Computed values

zinc-blende indium phosphide in F4̄3m, #216, substitutional rhodium impurity at the indium site | r2SCAN+rVV10 | Bader charge of the Rh atom (defect charge +2) 0.05 e | Bader charge of the Rh atom (defect charge +1) 0.05 e
monoclinic HfO2 in P21/c, Rh on Hf's site | r²SCAN | Bader charge of the Rh atom (defect charge +2) 1.93 e | Bader charge of the Rh atom (defect charge +1) 1.82 e | Bader charge of the Rh atom (defect charge 0) 1.67 e | Bader charge of the Rh atom (defect charge -1) 1.39 e | Bader charge of the Rh atom (defect charge -3) 0.60 e